DFT results

HfNb2Si6 (C222, No. 21) by r²SCAN => V/N 15.0 Å³ per atom